First-principles data

compound; system; functional; remark; result
otherwise hydrogen-terminated Si(001) 2x1 surface with rebonded SB-type steps; "reaction C2H4(g) → C2H4* (addition to dangling bonds; one C atom bonds to each site) at two neighbouring rebonded atoms at a step's foot (bare Si and bare Si), 4.73 nm² cell"; r2SCAN+rVV10; not checked against measurements; reaction energy from separated reactants to product -2.64 eV
amorphous InGaZnO4 generated with a cooling rate of 270 K/ps; "O atom (bonded to 1 In, 1 Ga and 2 Zn; 2.83 Å from the defect) at an O vacancy holding two H (charge 0; as two H on metals; the missing O was bonded to 2 In and 2 Zn; nearest metals Zn at 1.8 Å, Zn at 2.0 Å, In at 2.2 Å, Ga at 3.4 Å and Ga at 3.5 Å)"; HSE06 on r2SCAN geometries; "such values missed their lab check; a learned potential made the glass; includes a lasting rearrangement of the glass"; ¹⁷O NMR quadrupolar coupling parameter C_Q 1.23 MHz
initially bare NiAl(110), after adsorbing 26.0 F per nm²; 0.92 nm² cell; r2SCAN+rVV10; a rebuilt layer, which a real surface needn't reach; "pre-modification mean Bader charge of surface Al that becomes bonded to 2 added F 1.51 e; post-modification mean Bader charge of surface Al bound to 2 added F 2.06 e; initial mean bond distance to back-bonded Ni neighbors, intact bonds, for surface Al that takes up 2 added F 2.517 Å; mean bond distance from surface Al carrying 2 added F to its back-bonded Ni neighbors, intact bonds, after modification 2.533 Å"
reaction Mo(N(CH3)2)4(g) + 3 BH3(g) → Mo(s) + 3 BH2N(CH3)2(g) + HN(CH3)2(g) + H2(g); -; r2SCAN+rVV10//rev-vdW-DF2; this method missed its lab check, putting depositions too far uphill; "electronic energy of reaction -6.68 eV; ΔG_rxn (200 °C, each gas at 1 bar) -6.98 eV; ΔG_rxn (300 °C, each gas at 1 bar) -7.09 eV; ΔG_rxn (400 °C, each gas at 1 bar) -7.19 eV"
OH-terminated amorphous HfO2 (6.7 OH nm⁻²); "surface Hf atom (bonded to 6 O, and to Cl of the adsorbate; 3.3 Å below the adsorbate-free surface's top heavy atom) beside intact adsorbed SiMe3Cl, coverage 0.84 per nm²"; HSE06 ΔSCF on r2SCAN+rVV10 geometries; "its lab check passed, but had no case like this; one small patch, and a learned potential made the glass; its calibration, in a metal, may not carry over; less sure for a transition metal in a compound"; Hf 4f7/2 binding energy (referenced to the vacuum level of the adsorbate-free surface, calibrated to one measured line) 20.78 eV
gas-phase dissociation Cu(thd) → Cu + thd; thd: 2,2,6,6-tetramethyl-3,5-heptanedionato; PBE0-D3(BJ)//ωB97X-D3(BJ); not checked against measurements; bond dissociation energy (BDE) at 0 K 3.28 eV
elementary step cyclo[C(CH2CH2)CHCHCHCH]* → cyclo[C(CHCH2)CHCHCHCH]* + H* on the Ru(10-11) surface; -; rev-vdW-DF2; -; "C-H bond length in the transition state (breaking bond) 1.42 Å; magnitude of the TS imaginary frequency with the slab atoms held fixed 843 cm^-1; net atomic Bader charges summed over the adsorbate in the transition state -0.61 e; zero-point energy contribution to the forward activation barrier -0.12 eV"
one Ir adatom on free-standing monolayer 1T-PtSe2 with one Pt vacancy; -; r2SCAN+rVV10; "not checked against measurements; a trap on the path costs more to leave; from below, a trap on the path costs more to leave; the highest hop lies on one face, not in the crossing; leaving the opening costs more"; "permeation barrier through the sheet from the upper side, relative to the adsorption site where the atom lands 0.09 eV; Ea for penetration of the sheet from below, from the landing site 1.87 eV"
bare p(2×2)-reconstructed Si0.5Ge0.5(100) surface with buckled dimers; one impact of a neutral 25 eV Ar atom, incident along the normal, aimed at a point 0.1 Å from the highest atom, which is Ge, on a line that passes 0.09 Å from Ge at the top and 1.84 Å from Ge 1.7 Å below the top, slab at 0 K; r2SCAN molecular dynamics; "not checked against measurements; one trajectory, not a mean"; "final kinetic energy of the scattered Ar atom 1.83 eV; E_out/Ein for reflected Ar 7.3 %; exit angle of the scattered Ar from the surface normal 20 degrees; total scattering angle of reflected Ar with respect to the incident beam direction 160 degrees"
a-SiO2 (4.1 OH/nm²); "band of the bend of OH bonded to Si (the lower in wavenumber of 2 such; one mode per cell) at the reacting site after the step O-SiHCl2* + H2O → O-SiHCl(OH)* + HCl (earlier: SiHCl3 binds at O-H and loses Cl as HCl), 1.5 nm² cell"; GGA-PBEsol; "such values missed their lab check in r2SCAN+rVV10; one small patch, and a learned potential made the glass; the product may have lower forms"; harmonic frequency ω 1130 cm^-1
titanium tin carbide MAX phase; r2SCAN structure; r2SCAN + Boltzmann transport with a constant mean free path; "this method missed its lab check; so anisotropic that a polycrystal's value can lie far from the mean"; "Hall carrier concentration nH at 295 K (from the magnitude of the mean RH) 4.14 ×10²² cm⁻³; ratio of Hall mobility to mean free path (in nm) at 295 K 1.15 cm²/(V s)"
a-InGaZnO (In:Ga:Zn = 10:1:1) with one O atom replaced by N; at an O site originally bonded to Ga at 1.83 Å, Zn at 1.94 Å, In at 2.13 Å; HSE; "a learned potential made the glass; not checked against measurements, and a related check on crystals missed; the RPA puts such levels lower in energy; one site in one model; may include the glass's own relaxation"; (+1/-1) charge transition level below the CBM 0.16 eV
SiBr2 adsorbed on Si-terminated TiSi2(111) (Strukturbericht C54); -; optB88-vdW//rev-vdW-DF2; "the same calculation in rev-vdW-DF2 missed its lab check on binding energies; some starts fell apart, so it may be short-lived"; "ΔG_ads (harmonic approximation, 200 °C, 10 Pa) -0.66 eV; ΔG_ads (harmonic approximation, 300 °C, 10 Pa) -0.39 eV; ΔG_ads (harmonic approximation, 400 °C, 10 Pa) -0.13 eV"
gaseous RuF2(OH)⁻; quintet, anion of: difluoro(hydroxo)ruthenium; r2SCAN-D4//ωB97X-D3(BJ); a ground state's spin is unsure; triplet energy relative to the quintet (without ZPE) -0.01 eV
amorphous In-Ga-Zn oxide (In:Ga:Zn = 1:3:2); "In atom (bonded to 5 O; to 6 O without the defect; 2.40 Å from the defect) at an O vacancy (charge +2; the missing O was bonded to 1 In, 1 Ga and 1 Zn; nearest metals In at 2.4 Å, Zn at 2.4 Å, Ga at 3.2 Å, Ga at 3.3 Å and In at 3.4 Å)"; LAK on r2SCAN geometries; "such values missed their lab check, which had only other elements; a learned potential made the glass; includes a lasting rearrangement of the glass"; ¹¹⁵In nuclear quadrupole coupling constant (C_Q) -148 MHz
an adatom of Ga on free-standing monolayer GaSe; -; rev-vdW-DF2; -; stable defect charge q (EF = midgap) 1 e